Calculated properties

compound	space group	system	functional	remark	result	experiment
hexagonal WSe2	#187	+5.4% [11-20]/[1-100] shear strain	DFT (r2SCAN)	doubtful	electron effective mass m* 0.56 m₀	-
SbSeO	I4/mmm	-	PBEsol+D3(BJ)	-	calculated band gap 0.00 eV	-
tetragonal Sr2TeSe2	#139	-	M08-HX	-	calculated band gap 3.83 eV	-
TiPtNiCd	I-4m2	-	DFT (r2SCAN)	-	E_form -0.45 eV per atom	-
tetragonal Au3BiSe4	#121	-	hybrid DFT (HSE06)	-	calculated band gap 0.00 eV	-
CsAuO	Cmcm	-	hybrid DFT (HSE06)	-	E_form -0.82 eV per atom	-
tetragonal Mo2FeB2	#127	+1.6% biaxial strain parallel to (110)	DFT (PBEsol)	-	calculated band gap 0.00 eV	-
calcite-type FeBO3	R-3c	-2% uniaxial strain along [0001]	DFT (LDA)	-	largest atomic spin magnetic moment 3.998 μ_B	unstrained FeBO3 (R-3c): ordered moment = 4.7 μB (for Fe, 77 K)
cubic Zr4Pt7Ge6	#229	-	AM05	doubtful: it includes the strain energy of another functional's geometry	E_form -0.76 eV per atom	-
monoclinic In3Al3S2Te4	#8	-	r2SCAN+D3(BJ)	-	density 4.444 g/cc; mean nearest-neighbour distance 2.574 Å; cell length a 18.80 Å; lattice parameter b 3.985 Å; unit-cell parameter c 10.40 Å; cell angle beta (conventional cell) 106.4 deg	-
tetragonal Ti4IrAl5	#123	-	hybrid DFT (HSE06)	-	calculated band gap 0.00 eV	-
rhombohedral RbBrI6	#166	-	DFT (PBEsol)	-	electron effective mass m* 0.22 m₀	-
CaLaPd2As2	P-3m1	on the lattice of BaLaPd2As2	PBEsol+SOC	-	density of states within about 0.2 eV of the Fermi energy 0.251 states/eV per atom	-
orthorhombic Mg2Pb3S3Se2	#44	(001) in-plane biaxial strain of +2%, no out-of-plane cell relaxation	hybrid DFT (HSE06)	-	calculated smallest direct gap 1.464 eV; strain energy per atom 7.414 meV/atom; direction-averaged in-plane stress σ_ip (positive for tension) 2.431 GPa	-
trigonal YZn2O6	#162	-	DFT (r2SCAN)	-	cell volume per atom 11.9 Å³/atom	-
trigonal CdMg2ZnS4	#156	-	DFT (PBEsol)	-	Debye temperature from elastic constants 292.0 K	-
alpha-tetrathiafulvalene (C6H4S4)	-	-	HSE06+D3(BJ)	-	calculated band gap 2.22 eV	-
rhombohedral RuCoNi2Si8	#166	9 GPa	DFT (r2SCAN)	-	cell length a 3.749 Å; unit-cell parameter c 37.51 Å; density 5.478 g/cc; mean nearest-neighbour distance 2.285 Å; d_min(Si–first shell) 2.242 Å; maximum distance from Si to its first-shell neighbors 2.887 Å	-
Mg2Ti4CN	P-3m1	-3% uniaxial strain along [0001], other dimensions held	DFT (PBEsol)	-	density of states within about 0.2 eV of the Fermi energy 0.697 states/eV per atom; strain energy per atom 8.921 meV/atom; axial stress under uniaxial loading (tensile positive) -6.568 GPa	-
trigonal Ta3Cr2Mo4	#164	[1-100] axis strained uniaxially by +1.5%	DFT (PBEsol)	-	calculated band gap 0.00 eV	-
tetragonal TaRh2Al5	#139	-	hybrid DFT (HSE06)	without LO-TO splitting	top zone-centre optical mode 376 cm-1	-
triclinic C24H16F4I2N2	#2	under uniaxial strain of +2.4% in the [010] direction, other dimensions fixed	r2SCAN+D3(BJ)	-	directional harmonic mean hole mass ⟨1/m_h*⟩⁻¹ 3.140 m₀	-
CuInSn	R-3m	-	PET-OMat-S (machine-learned potential)	-	E_form -0.01 eV per atom	-
orthorhombic SnPb2TeO4Br2	#38	+2.4% biaxial strain parallel to (100)	PET-OMat-S (machine-learned potential)	-	strain energy per atom 5.711 meV/atom; direction-averaged in-plane stress σ_ip (positive for tension) 1.700 GPa	-